Computed values

| Formula | Space group | System | Functional | Remark | Result |
|---|---|---|---|---|---|
| TaW2N3 | P-6m2 | S substituting for N (next to 6 W), 1 in 12 | rVV10 | - | density of states within about 0.4 eV of the Fermi level 0.413 states/eV per atom |
| TaNbSe₂Te₂ | Cm, monoclinic | - | DFT-LDA | - | density of states within about 0.2 eV of the Fermi level 0.788 states/eV per atom |
| B4N3As | P3m1 | C substituting for N (site 2 of 3), 16.7% C | DFT (PBEsol) | - | lattice constant a 2.704 Å; lattice constant c 10.46 Å; mean distance from the doped site to its 4 nearest neighbours 1.589 Å; change in volume per atom 11.08 % |
| TiTaNbO₆ | C2/m, monoclinic | - | DFT (PBEsol) | - | density of states within about 0.4 eV of the Fermi level 0.324 states/eV per atom |
| L12 LiAl₃ | - | - | MACE-MPA-0 (machine-learned potential) | - | volume 16.4 Å³/atom |
| O3-type NaCrS₂ | R3̄m, rhombohedral | neutral V_Cr, 28-atom cell, from the pure elements | WC | doubtful: it includes the strain energy of another functional's geometry | formation energy 3.92 eV |
| Sn₄As₃ | R3̄m, rhombohedral | - | DFT (r2SCAN) | - | density of states within about 0.4 eV of the Fermi level 0.304 states/eV per atom |
| LaZnSbO (100) surface | P4/nmm, tetragonal | 8.4 Å film | PET-OMat-S+D3(BJ) (machine-learned potential) | - | surface energy 0.94 J/m2 |
| LiBiCl₄ | C2/m, monoclinic | - | hybrid DFT (HSE06) | - | calculated smallest direct gap 3.994 eV |
| hcp Ag | P63/mmc | (0001) surface, 7.1 Å film | r2SCAN+D3(BJ) | - | density of states within about 0.2 eV of the Fermi level 0.283 states/eV per atom |
| SnSiGe₂O₈ | Imm2, orthorhombic | - | DFT (PBEsol) | - | volume 9.7 Å³/atom |
| InFeO₃ | P6₃/mmc, hexagonal | neutral V_In, 30-atom cell | DFT (PBEsol) | - | mean outward shift of the defect site's first shell of neighbours 0.215 Å; largest shift of a host atom 0.215 Å |
| IrAgTe₄ | P2₁/c, monoclinic | - | PET-MAD-S 1.6 (machine-learned potential) | - | bulk modulus 62 GPa |
| SnSi₂Ge | Fmm2, orthorhombic | - | DFT (PBE) | - | bulk modulus 57 GPa |
| Li6O2ClBr | P4/mmm | Mn substituting for Li (site 2 of 3), 1 in 18 | DFT (PBEsol) | - | net spin moment of the cell 4 μB; largest spin moment on one atom 2.924 μB |
| HfScN2 | P4/mmm | - | hybrid DFT (HSE06) | - | calculated band gap 0.00 eV |
| GaAlSb₂ (112̄0) surface | R3m, rhombohedral | 8.8 Å film | DFT (r2SCAN) | - | ionization energy 4.93 eV |
| Be2Ge2AsP3 | Pm | - | PET-OMat-S (machine-learned potential) | - | bulk modulus 74 GPa |
| PtNiCuAl₃ | P4mm, tetragonal | neutral V_Pt, 24-atom cell, from the pure elements | DFT (PBEsol) | - | formation energy 1.50 eV |
| Cd₃S₂Te | C2/m, monoclinic | - | PET-MAD-S 1.6 (machine-learned potential) | - | volume 22.9 Å³/atom |
| FeB | I41/amd | (110) surface, 4.1 Å film | DFT (PBEsol) | - | density of states within about 0.2 eV of the Fermi level 0.760 states/eV per atom; spin polarisation near the Fermi level -42.09 %; largest spin moment on one atom 1.572 μB |
| Co₆Fe₄NiPt | Fmm2, orthorhombic | - | DFT (r2SCAN) | doubtful: it includes the strain energy of another functional's geometry | formation energy -0.03 eV/atom |
| GeBiSbSe4 | - | sheet | DFT (PBE) | doubtful | work function 5.57 eV |
| HfZrGeSiO₈ | I4̄, tetragonal | neutral V_Hf, 48-atom cell, from the pure elements | revPBE | doubtful: it includes the strain energy of another functional's geometry | formation energy 16.72 eV |